{"compound": "adsorbate-free Mo(110)", "system": "band of the antisymmetric C-H stretch of CH3 bonded to Al (2 modes per cell) at the reacting site after the step AlHMe2 → AlMe2* + H*, cell covering 1.1 square nanometres", "method": "PBEsol", "remark": "not checked against measurements; the product may have lower forms", "IR intensity per cell with the field normal to the surface [km/mol]": 0.4}
{"compound": "α-cristobalite SiO2(101) with 4.9 single silanols per nm²", "system": "band of the O-H stretch of hydrogen-bonded OH bonded to Hf and Si (one mode per cell) at the reacting site before the step O-HfBr3* + H2O → O-HfBr2(OH)* + HBr (earlier: HfBr4 binds at O-H and loses Br as HBr), 1.6 nm² cell", "method": "r²SCAN+rVV10", "remark": "not checked against measurements", "IR intensity per cell with the field normal to the surface [km/mol]": 0.7}
{"compound": "amorphous InGaZnO4 with 6.9 OH per nm²", "system": "band of the In-O stretch of O bonded to Al, Ga and In (mixed with the bend of OH bonded to Al and In; one mode per cell) at the reacting site before the step O-H* + O-AlMe2* → (O)2AlMe* + CH4 (earlier: AlMe3 monomer binds at O-H and loses Me as CH4), 1.2 nm² cell", "method": "r²SCAN+rVV10", "remark": "not checked against measurements; one small patch, and a learned potential made the glass; noisy force constants; less sure, as it couples to atoms that were held", "IR intensity per cell with the field normal to the surface [km/mol]": 0.2}
{"compound": "amorphous HfO2 with 6.7 OH per nm²", "system": "band of the bend of OH bonded to two Hf (the highest in wavenumber of 5 such; one mode per cell) at the reacting site before the step O-HfCl3* + H2O → O-HfCl2(OH)* + HCl (earlier: HfCl4 binds at O-H and loses Cl as HCl), 1.2 nm² cell", "method": "PBEsol", "remark": "not checked against measurements; one small patch, and a learned potential made the glass; rough, from few k-points", "in-plane IR intensity per cell (x + y) [km/mol]": 190}
{"compound": "(0001)-oriented α-Al2O3 with a hydroxylated surface (15.3 bridging OH sites/nm²)", "system": "band of the rock of CH2 bonded to C and Ru (mixed with the twist of CH2 bonded to C and Ru; the 2nd highest in wavenumber of 3 such; one mode per cell) at the reacting site after the step Ru(dmbd)(CO)3 → Ru(dmbd)(CO)2* + CO (dmbd = 2,3-dimethylbutadiene), cell covering 1.4 square nanometres", "method": "rev-vdW-DF2", "remark": "not checked against measurements; the product may have lower forms", "IR intensity per cell with the field normal to the surface [km/mol]": 0.0}
{"compound": "β-Si3N4(0001) with NH2 and NH coverages of 6.0 and 6.0 nm⁻²", "system": "band of the N-H stretch of NH bonded to Hf and N (one mode per cell) at the reacting site after the step N-HfCl3* + N2H4 → N-HfCl2(NHNH2)* + HCl (earlier: HfCl4 binds at N-H and loses Cl as HCl), cell covering 1.5 square nanometres", "method": "rev-vdW-DF2", "remark": "not checked against measurements; the product may have lower forms", "IR intensity per cell with the field normal to the surface [km/mol]": 0.0}
{"compound": "bare monoclinic ZrO2(-111)", "system": "band of the Hf-Cl stretch of Cl bonded to Hf (one mode per cell) at the reacting site after the step HfCl4 → HfCl3* + Cl*, 1.3 nm² cell", "method": "rev-vdW-DF2", "remark": "not checked against measurements; the product may have lower forms; less sure, as it couples to atoms that were held", "IR intensity per cell with the field normal to the surface [km/mol]": 23}
{"compound": "bare Ru(0001)", "system": "band of the wag of NH2 bonded to two Ru (one mode per cell) at the reacting site before the step NH2* → NH* + H* (earlier: NH2 is adsorbed alone), 1.0 nm² cell", "method": "r²SCAN+rVV10", "remark": "not checked against measurements", "IR intensity per cell with the field normal to the surface [km/mol]": 0.0}